Computed values

Calculations on Fr2Se3 (francium selenide) (Cmc21, No. 36) with TASK yield an electron effective mass m* of 0.67 m0.
With HSE06, we obtain for NaSr2O6At (Fm-3m, No. 225) an electron effective mass m* of 0.46 m0.
Calculations on W2Mo3S2Se8 (Cm, No. 8) with optB88-vdW (remark: doubtful) yield an electron effective mass m* of 0.73 m0.
With PBEsol, we obtain for SrCu2Se2 (strontium copper selenide) (P-3m1, No. 164) an electron effective mass m* of 0.08 m0.
With optB88-vdW, we obtain for a two-dimensional structure of HgGaTeI (P3m1, No. 156) (2-layer slab) an electron effective mass m* of 0.12 m0.
With PBEsol, we obtain for Ga3Al2As2P3 (F222) an electron effective mass m* of 0.31 m0.
With PBEsol, we obtain for SrZnO2 (strontium zinc oxide) (Cmcm, No. 63) an electron effective mass m* of 0.31 m0.
With LDA, we obtain for Ga2SeS (P2/m, No. 10) an electron effective mass m* of 0.16 m0.
With HSE06, we obtain for Cu2SiS3 (Cmc21, No. 36) an electron effective mass m* of 0.55 m0.
With r²SCAN, we obtain for Li3BiO4 (I-43m) an electron effective mass m* of 0.49 m0.
Calculations on KFeAlH6 (potassium iron aluminum hydride) (C2, No. 5) with r²SCAN yield an electron effective mass m* of 1.44 m0.
With r2SCAN+D3(BJ), we obtain for a two-dimensional structure of CaS2C2O6F6 (R-3, No. 148) (1 layer thick) an electron effective mass m* of 0.68 m0.